DFT results

formula, symmetry, functional, density of states within about 0.2 eV of the Fermi level [states/eV per atom], spin polarisation near the Fermi level [%], shear modulus (Hill average) [GPa], Young's modulus (Hill average) [GPa], elastic constant C11 [GPa], elastic constant C12 [GPa]
Cr-Pt compound CrPt5, "P4/mmm, tetragonal", r2SCAN meta-GGA, 1.175, 36.70, 81.68, 220.3, 391.4, 142.5